DFT results

D022 TaAl3 in I4/mmm, Pb substituting for Ta, 1 in 9
functional: r²SCAN
substitution energy: 4.8 eV

YSi<sub>3</sub> in I4/mmm, As on the Si site (AsSi) (site 2 of 2), 1 out of 24
functional: r²SCAN
substitution energy: -0.1 eV